| formula | symmetry | method | remark | result |
|---|---|---|---|---|
| TiLuNO2 | Imma | WC | - | electron effective mass 0.47 electron masses |
| BiSc5SiSe3S2 | Cm | optB88-vdW | doubtful: it includes the strain energy of another functional's geometry | formation energy -1.46 eV per atom |